Computed values

rev-vdW-DF2//r2SCAN+rVV10 run on methylated amorphous SiO2 with 2.8 Si-CH3/nm² and 1.4 OH/nm² (model of SiOCH), reaction O-H* + SiH3(NiPr2) → O-SiH3* + HNiPr2 (SiH3(NiPr2) = (diisopropylamino)silane), surface cell area 1.45 nm² (remark: not checked against measurements; one patch of a glass that a learned potential made; the slab may have a lower form) finished: ΔEr for forming the adsorbed products from the non-interacting reactants = -1.14 eV, ΔE, separated reactants → separated products = -0.78 eV, energy required to desorb the gaseous product = 0.36 eV